Simulation summary

## Ta₂V₃CN₄ (space group P3m1), on the lattice of Ta2Nb3CN4
DFT-PBE results
calculated bandgap: 0.00 eV

## WSn2 (space group P6222), on the lattice of WPb2
DFT-PBEsol results
⟨dNN⟩: 2.953 Å
mean bond length between the Sn site and its 14 nearest neighbours: 3.255 Å